Computed values

Calculations on the band of the O-H stretch of weakly hydrogen-bonded OH bonded to Si (the higher in wavenumber of 2 such; one mode per cell) at the reacting site after the step O-MoOCl3* + NH3 → O-MoOCl2(NH2)* + HCl (earlier: MoOCl4 binds at O-H and loses Cl as HCl) on (101) surface of α-cristobalite SiO<sub>2</sub> with 4.9 Q³ silanols/nm² (in-plane cell area of 1.6 nm²) with rev-vdW-DF2 (remark: not checked against measurements; the product may have lower forms) yield an infrared intensity per cell for polarization perpendicular to the surface of 2.9 km/mol.